Computed values

crystal & space group & method & mean atomic volume [Å^3/atom] \\
\hline
TiHfNiAu & P4mm & DFT-LDA & 15.3 \\